Computed values

r2SCAN+rVV10 gives a single Mo adatom on Mo(110) with Au in a quarter of its top layer (remark: the added element's arrangement is assumed) a d_min(adatom–Mo) at the saddle point of the lowest-energy hopping path of 2.22 Å, a transition-state height above the clean surface's topmost atom, for the lowest-barrier hop of 1.26 Å, an atoms-in-molecules (AIM) charge at the saddle point of the minimum-barrier hop of 0.20 e and an abs(μ_spin) on the adatom (Hirshfeld, easiest-hop saddle) of 0.00 Bohr magnetons.